Calculated properties

Calculations on a C atom (in C7H12HfNO; bonded to H, 2 C and Hf; one of 5 alike) of the adsorbed product of the step O-Hf(C5H5)(NMe2)2* + H2O → O-Hf(C5H5)(NMe2)(OH)* + HNMe2 (earlier: HfCp(NMe2)3 binds at O-H and loses NMe2 as HNMe2) on hydroxyl-terminated hexagonal La2O3(0001) with a surface OH density of 10.0 nm⁻² (coverage 0.83 × 10¹⁴ cm⁻²) with r²SCAN ΔSCF on r²SCAN+rVV10 geometries (remark: not checked against measurements; one of several forms of this termination; the surface is metastable, as it has a lower form; the product may have lower forms; a little less sure, as it converged slowly) yield a C 1s BE shift from gas-phase CpHf(NMe2)3 (reference atom: C bonded to H, 2 C and Hf) of -1.54 eV and a screening (final-state) part of the C 1s binding-energy shift vs. C bonded to H, 2 C and Hf in gas-phase cyclopentadienyltris(dimethylamido)hafnium of -0.81 eV.
With r²SCAN-D4/SMD//B3LYP-D4, we obtain for the SiF2–NH linkage (Si–N) in the cyclic silicon nitride cluster SiF2NH(SiH2NH) cleaved by HF together with H3O⁺ in aqueous solution (3 more waters included explicitly, 1 mol dm⁻³ etchant with its components already associated, proceeds associatively) (remark: this method missed its lab check) a reactant-complex free energy at 25 °C, referenced to the free reactants of 29.5 kJ/mol, a ΔG of the first intermediate (adduct) vs. separated reactants at 25 °C of -82.1 kJ/mol, a G_rel of intermediate 2 (adduct, 25 °C, reference: reactants at infinite separation) of -80.4 kJ/mol and a free energy of the product complex with respect to the isolated reactants at 25 °C of -144.2 kJ/mol.
With HSE06, we obtain for Ce on Ta's site in ferroelectric LiTaO3 (R3c) (with the pure elements as reservoirs) (remark: a hybrid suits this metal reservoir poorly; not checked against measurements) a defect formation energy at mid-gap of 0.58 eV, a defect charge state q (E_F at midgap) of -1 e, a defect formation energy at the valence band maximum (q = +3) of -1.49 eV, a defect formation energy at the valence band maximum (q = +1) of 0.82 eV, a defect formation energy at the valence band maximum (q = -1) of 3.29 eV and a defect formation energy at the valence band maximum (q = -2) of 7.43 eV.
Calculations on Pt at the Σ11 (113)[1-10] symmetric tilt grain boundary of fcc Cu (area per solute atom of 0.85 nm²) with PBEsol (remark: only its sign in r2SCAN was checked against measurements) yield a Rice-Wang embrittlement energy per solute atom, signed negative for embrittlers and positive for cohesion enhancers, solute not redistributed after cleavage of 0.38 eV.
Calculations on a C atom (bonded to 2 H, C and Si) of intact adsorbed (3-aminopropyl)triethoxysilane on (-111)-oriented monoclinic ZrO2 after surface hydroxylation (4.5 × 10¹⁴ OH/cm² in bridging sites) (coverage 0.75 × 10¹⁴ cm⁻²) with r²SCAN+rVV10 (remark: a bond of the surface opens) yield a bond length d(C-H) of 1.10 Å, an internuclear distance of the carbon-carbon bond of 1.53 Å, a bond length d(C-Si) of 1.86 Å and a vertical position with respect to the top non-H surface atom prior to adsorption of 4.2 Å.
Calculations on an O atom (bonded to 3 In; 3.61 Å from the defect) at an O vacancy (charge +2; the missing O was bonded to 2 In, 1 Ga and 1 Zn; nearest metals Ga at 1.6 Å, Zn at 2.1 Å, In at 2.6 Å, In at 2.8 Å and Zn at 3.4 Å) in amorphous InGaZnO_x (In/Ga/Zn molar ratio 2/1/2) with r²SCAN (remark: such values missed their lab check; a learned potential made the glass) yield an oxygen-17 quadrupolar coupling C_Q of 3.73 MHz and a quadrupolar asymmetry parameter η_Q of 0.53.
Calculations on the reaction AsH2* → AsH* + H* (decomposition of an adsorbed fragment; the group's H moves to a surface Ge atom that is three or more bonds from its site, and its As atom bonds to a surface Ge atom that is two bonds from its site) at the two atoms of one dimer (Ge-AsH2 and Ge-H) on otherwise clean Ge(001)-2×1 (2.56 nm² cell) with HSE06-D3(BJ)//r²SCAN+rVV10 (remark: not checked against measurements) yield a reaction energy to the product, at the best site found of -0.20 eV.
Calculations on the vacancy-Ca pair (Vac(O)–Ca(Ga)) in β-gallia (charge +3, spin 1, on the Ga site with 4 O at a mean 1.84 Å and the O site with 3 Ga at a mean 1.91 Å, about C1 symmetry, nucleus: O with 3 Ga at 1.85 to 1.98 Å, 2.59 Å from the atom with the most spin) with r²SCAN on HSE06 geometries (remark: in a test radical the isotropic part was over 25% off the all-electron value) yield a Fermi contact hyperfine coupling a_iso of ¹⁷O of -15.0 MHz and an A_dip(¹⁷O) (A∥ = A_iso + 2A_dip) of -11.8 MHz.